Crystal  Symmetry  System  Theory  Remark  Reciprocal of the direction-averaged inverse hole effective mass [mₑ]
Tl2SeCl4Br2  I4/mmm  -3% biaxial strain in the (001) plane  SCAN  doubtful  1.757